Computed values

Ti3CoSi2(100) (Pnnm, No. 58), 12.6 Å thick
functional: AM05
remark: doubtful: it includes the strain energy of another functional's geometry
surface energy: 2.65 J/m2

RhPd5(010) (Cmmm, No. 65), 5.8 Å thick
functional: optB88-vdW
remark: doubtful: it includes the strain energy of another functional's geometry
surface energy: 1.78 J/m2